r²SCAN on HSE06 geometries run on 3C-SiC (F-43m), Ag on Si's site, 3C polytype, charge -2, spin 1/2, about C3v symmetry, nucleus: Si with 4 C at 1.82 to 1.90 Å, 4.97 Å from the atom with the most spin, mean of 3 alike (remark: the isotropic part lacks core polarization) finished: ²⁹Si a_iso = -3.26 MHz, axial component b of the ²⁹Si hyperfine tensor (A∥ = a + 2b) = -0.85 MHz